1. gaseous PdS, name: palladium monosulfide: ωB97X-D3(BJ) Pd–S separation 2.098 Å